Simulation summary

β-Si3N4(0001) with 6.0 NH2 and 6.0 NH per nm², band of the C-H stretch of CH bonded to two C and Ru (the higher in wavenumber of 2 such; 2 modes per cell) at the reacting site after the step Ru(chd)(CO)3 → Ru(chd)(CO)2* + CO (chd = 1,3-cyclohexadiene), 1.5 nm² cell by rev-vdW-DF2 (remark: not checked against measurements; the product may have lower forms) -> surface-normal component of the infrared intensity per cell 16 km/mol
hydroxylated α-cristobalite SiO2(101) (single silanols, 4.9 OH/nm²), band of the rock of CH3 bonded to Si (mixed with the antisymmetric Si-C stretch of CH3 bonded to Si; the 2nd highest in wavenumber of 3 such; 2 modes per cell) at the reacting site before the step O-SiMe3* + SiH(NMe2)3 → O-SiH(NMe2)2* + SiMe3(NMe2) (earlier: SiMe3(NMe2) binds at O-H and loses NMe2 as HNMe2), supercell cross-section 1.6 nm² by PBEsol (remark: not checked against measurements; rough, from few k-points) -> in-plane IR intensity per cell (x + y) 96 km/mol